Simulation summary

compound	symmetry	system	theory	remark	result
CoNi2Ga	P4/mmm	at the lattice parameters of PtNi2Ga	MACE-MPA-0 (machine-learned potential)	-	frequency of the lowest Γ-point optical mode (negative values denote imaginary frequencies) 106.6 1/cm
YSn3Sb4	Pm-3m	-	vdW-DF2	-	calculated energy band gap 0.00 eV
SrCdCu4O6	Pmm2	+3.6% (001) biaxial strain	HSE	-	density of states within about 0.4 eV of the Fermi energy 0.231 states/eV per atom; total energy per atom referenced to zero strain 23.75 meV atom⁻¹; mean in-plane normal stress in the tension-positive convention 8.463 GPa
CsRbLi2BrCl3	Cm	-	rSCAN	doubtful: it includes the strain energy of another functional's geometry	mixing energy relative to CsRbLi2Br4 and CsRbLi2Cl4 in the Amm2 structure 10.21 meV atom⁻¹
K2Li2SnTe4	Fmm2	+1.2% biaxial strain in the (001) plane	HSE	-	calculated direct band gap 2.007 eV
Rb5NaC2O6F2	Pm	-	SevenNet-l3i5 (machine-learned potential)	without LO-TO splitting	highest optical phonon frequency at Γ 1377 1/cm
RuRh7	Fm-3m	at the lattice parameters of RuPt7	revTPSS	doubtful	density of states within about 0.2 eV of the Fermi energy 1.474 states/eV per atom
Ti2Ag	I4/mmm	-0.5% strain applied along the [001] axis	TM	-	V/N 16.9 Å3/atom